We ran r2SCAN+rVV10 on the band of the O-H stretch of OH bonded to Hf (the 2nd highest in wavenumber of 3 such; one mode per cell) at the reacting site after the step O-HfCl(OH)2* + H2O → O-Hf(OH)3* + HCl (earlier: HfCl4 binds at O-H and loses Cl as HCl, then H2O replaces the grafted group's Cl with OH, releasing HCl (twice)) on SiO2(101) (α-cristobalite, 4.9 single silanols/nm²) (1.6 nm² cell) (remark: not checked against measurements; the product may have lower forms) and found that its infrared intensity (per cell, field normal to the surface) is 0.4 km/mol.
When the band of the bend of CH bonded to two C and two Mo (the 7th highest in wavenumber of 7 such; 3 modes per cell) at the reacting site before the step C5H5* → C5H4* + H* (earlier: Cp is adsorbed alone) on clean Mo(110) surface (1.1 nm² cell) is calculated with rev-vdW-DF2 (remark: not checked against measurements), the infrared intensity (per cell, field normal to the surface) is 4.4 km/mol.
When the band of the antisymmetric C-H stretch of CH3 bonded to N (the lower in wavenumber of 2 such; one mode per cell) at the reacting site after the step Hf(NEtMe)4 → Hf(NEtMe)3* + NEtMe* on unpassivated Ge(100) reconstructed into asymmetric dimers with p(2×2) periodicity (1.3 nm² cell) is calculated with r2SCAN+rVV10 (remark: not checked against measurements; the product may have lower forms), the infrared intensity (per cell, field normal to the surface) is 0.3 km/mol.
We ran DFT-PBEsol on the band of the Al-O stretch of O bonded to Al, Ga and Zn (mixed with the skeletal bend at Ga bonded to five O; one mode per cell) at the reacting site before the step O-AlMe(OiPr)* + H2O → O-Al(OH)(OiPr)* + CH4 (earlier: AlMe2(OiPr) monomer binds at O-H and loses Me as CH4) on InGaZnO4 (amorphous, surface OH: 6.9 nm⁻²) (1.2 nm² cell) (remark: not checked against measurements; one small patch, and a learned potential made the glass; rough, from few k-points) and found that its infrared intensity (per cell, summed over both in-plane directions) is 110 km/mol.
We ran DFT-PBEsol on the band of the antisymmetric C-H stretch of CH3 bonded to N (the higher in wavenumber of 2 such; one mode per cell) at the reacting site after the step SiMe3(NMe2) → SiMe3* + NMe2* on bare hexagonal La2O3(0001) (1.2 nm² cell) (remark: not checked against measurements; the product may have lower forms; rough, from few k-points) and found that its infrared intensity (per cell, summed over both in-plane directions) is 54 km/mol.
When the band of the C-C stretch of CH2 bonded to two C (mixed with the bend of CH bonded to two C and Ru; one mode per cell) at the reacting site after the step Ru(chd)(CO)3 → Ru(chd)(CO)2* + CO (chd = 1,3-cyclohexadiene) on OH-terminated α-Al2O3(0001) with 15.3 bridging OH nm⁻² (1.4 nm² cell) is calculated with rev-vdW-DF2 (remark: not checked against measurements; the product may have lower forms), the infrared intensity (per cell, field normal to the surface) is 0.0 km/mol.
When the band of the rock of CH3 bonded to N (mixed with the antisymmetric N-C stretch of CH3 bonded to N; the 2nd highest in wavenumber of 3 such; 4 modes per cell) at the reacting site after the step Si-H* + Hf(NMe2)4 → Si-Hf(NMe2)3* + HNMe2 on 4H-SiC(0001) with 1 ML of H atop the surface Si atoms (1.0 nm² cell) is calculated with rev-vdW-DF2 (remark: not checked against measurements; the product may have lower forms), the infrared intensity (per cell, field normal to the surface) is 8.0 km/mol.
We ran DFT-PBEsol on the band of the antisymmetric Ge-H stretch of GeH2 bonded to Ge (mixed with the antisymmetric Ge-H stretch of GeH2 bonded to two Ge; one mode per cell) at the reacting site after the step Ge2H6(g) → Ge2H5* + H* (at the two atoms of one dimer (bare Ge and bare Ge)) on clean Si(001)-(2×1) surface (2.4 nm² cell) (remark: not checked against measurements; the product may have lower forms; rough, from few k-points) and found that its infrared intensity (per cell, summed over both in-plane directions) is 43 km/mol.